Simulation summary

| crystal | system | method | remark | interlayer E$_{bind}$ [meV/Å^2] |
|---|---|---|---|---|
| antiparallel BL HfS$_{2}$ in the AbC AcB → AbC BaC sliding transition | ε$_{xx}$ = ε$_{yy}$ = -4%, atomic planes listed from the bottom, A/B/C for anions and a/b/c for cations | LDA | not checked against measurements; the LDA lacks long-range dispersion | 12.20 |